Computed values

Crystal; Space group; Case; Theory; Result
hexagonal Ti2CoGa3(10-10) surface; P63/mmc, #194; 13.0 Å thick layer; r2SCAN+rVV10; "density of states within about 0.2 eV of the Fermi level 0.512 states/eV per atom; spin polarisation near the Fermi level 8.22 %; largest spin moment on one atom 1.065 μB"
trigonal TiNbNi2Zn2(10-10) surface; P-3m1, #164; 14.7 Å thick layer; HSE12; density of states within about 0.2 eV of the Fermi level 0.397 states/eV per atom
tetragonal Ni2CuIn(100) surface; I-4m2, #119; 9.3 Å thick layer; LDA; density of states within about 0.2 eV of the Fermi level 0.759 states/eV per atom
tetragonal MgSc2Ni(110) surface; P4/mmm, #123; 9.0 Å thick layer; r2SCAN+rVV10; density of states within about 0.2 eV of the Fermi level 0.907 states/eV per atom